First-principles data

MS-PBEl run on monoclinic Hf4AlGe7 (C2, no. 5), point defect Hf(Al)^×, 48-atom simulation cell finished: density of electronic states g(E) within roughly 0.4 eV on either side of the Fermi level = 0.288 states/eV per atom
PBEsol run on trigonal Co2PtNi9 (P-3m1, no. 164) finished: density of electronic states g(E) within roughly 0.4 eV on either side of the Fermi level = 1.376 states/eV per atom, spin polarisation of the electronic states near the Fermi level = -65.91 %, G_VRH = 108.0 GPa, Young's modulus E in the Hill approximation = 281.2 GPa, highest zone-center phonon frequency of the computed cell = 305.9 cm⁻¹, maximum spin magnetic moment on a single atom = 1.814 μ_B
r²SCAN0 run on cubic MgAgP (F-43m, no. 216) finished: calculated maximum bandgap in the neighbourhood of the Fermi energy = 1.736 eV, calculated gap between the highest occupied and lowest unoccupied levels = 1.736 eV
SCAN+rVV10 run on InGa3TeSe3 (Cm), sheet, 2 layers finished: calculated E_gap = 1.16 eV
SOGGA run on tetragonal RbO8 (P4/mmm, no. 123) finished: density of electronic states g(E) within roughly 0.4 eV on either side of the Fermi level = 0.404 states/eV per atom
HSE06 run on tetragonal BaLaAu4 (I-4m2, no. 119), point defect Zn(Au) (site 1 of 2), sublattice concentration 1/20 finished: density of electronic states g(E) within roughly 0.4 eV on either side of the Fermi level = 0.441 states/eV per atom
PBEsol+DMFT run on tetragonal Fe5CoNi4 (P4/mmm, no. 123) finished: maximum dynamically screened moment of a d shell in the paramagnetic state = 2.067 μ_B, maximum instantaneous local moment of a d shell = 2.492 μ_B
HLE16 run on monoclinic Hg2MgCd5Te8 (Pm, no. 6) finished: orientationally averaged effective hole mass (harmonic average) = 0.270 m_e
r2SCAN run on L12 CrNi3, point defect Mn(Cr), sublattice concentration 1/8 finished: substitution energy = -0.58 eV
r²SCAN+D3(BJ) run on PdBr3 (C2/m), sheet, 2 layers (remark: doubtful: the cells may differ in a second way, such as a distortion that only some of them made, so their differences needn't come from the stated change) finished: density of electronic states g(E) within roughly 0.2 eV on either side of the Fermi level = 0.806 states/eV per atom
PBEsol run on orthorhombic Cd6S5Se (C222, no. 21) finished: average volume per atom = 25.2 Å³/atom
HSE06 run on tetragonal Sc3PtNi2 (P4/mmm, no. 123) finished: density of electronic states g(E) within roughly 0.2 eV on either side of the Fermi level = 0.505 states/eV per atom